Computed values

When Tl2HgTcCl8 (space group P-1) is calculated with HSE06, the calculated minimum vertical gap between the valence and conduction bands is 2.82 eV.

We ran r2SCAN on F$_5$InZn (space group C2/c, #15) and found that its formation energy per atom is -2.7 eV per atom.

When Ni$_2$S (space group C2/c, #15) is calculated with r2SCAN, the density of states at the Fermi energy is 0.63 per eV per atom.

We ran r2SCAN on CrGeV (space group Pnma, #62) and found that its V 3d partial density of states at the Fermi level per eV per V atom is 0.62, its Cr 3d partial density of states at the Fermi level per eV per Cr atom is 0.36, its Ge 4s partial density of states at the Fermi level per eV per Ge atom is 0.014 and its Ge 4p partial density of states at the Fermi level per eV per Ge atom is 0.098.